{"formula": "MoBr6", "sg": "No. 148", "case": "at a pressure of 8 GPa", "xc": "HSE06", "theoretical smallest direct gap [eV]": 0.224}
{"formula": "BaPdS2O6", "sg": "No. 15", "xc": "r2SCAN", "remark": "doubtful", "mean electron mass [m_e]": 2.79}